First-principles data

Q: What does RPBE on r2SCAN geometries give for Pd dissolved in cubic zirconium carbide (No. 225) (rich limits set by the pure elements or spontaneous vacancies, ignoring other compounds) (remark: the same calculation in r2SCAN missed its lab check; this route is in doubt)?
A: The activation energy for Zr-vacancy-mediated diffusion at equilibrium under Zr-rich conditions, referenced to the most stable site is 10.07 eV and the activation energy for Zr-vacancy-mediated diffusion at equilibrium under C-rich conditions, referenced to the most stable site is 7.44 eV.

Task: estimate the RPBE on r2SCAN geometries result for Hf_i in amorphous Ta75Si25 (relaxed from the largest voids, mean over sites) (remark: the same calculation in r2SCAN missed its lab check; a learned potential made the glass; single hops understate the barrier to diffusion).
Answer: min E_m (single hop) 1.57 eV and saddle-point solution energy of the lowest-barrier hop vs. bulk Hf 3.19 eV

Task: estimate the PBEsol ΔSCF on r2SCAN+rVV10 geometries result for an O atom (bonded to C and Si, and to Al of the surface) of intact adsorbed Si(OEt)4 on amorphous Al2O3 surface with OH at an areal density of 7.2 nm⁻² (coverage 0.45 per nm²) (remark: not checked against measurements; one small patch, and a learned potential made the glass; the surface is metastable, as it has a lower form).
Answer: O 1s core-level shift (CLS) referenced to O bonded to C and Si in gas-phase tetraethoxysilane 0.98 eV

Q: What does r²SCAN give for an O atom (bonded to 3 In and 1 Zn; 2.73 Å from the defect) at an O vacancy holding one H (charge -1; as H on metal; the missing O was bonded to 3 In and 1 Zn; nearest metals In at 2.2 Å, In at 2.2 Å, Zn at 2.3 Å, In at 2.3 Å and In at 3.1 Å) in a-InZnO (In:Zn = 1:2) (remark: such values missed their lab check; a learned potential made the glass; it may ionize in a larger cell; metals trap two of the electrons, and in HSE06 such forms are almost never as stable as charge +1)?
A: The C_Q(¹⁷O) is -1.64 MHz and the η_Q is 0.65.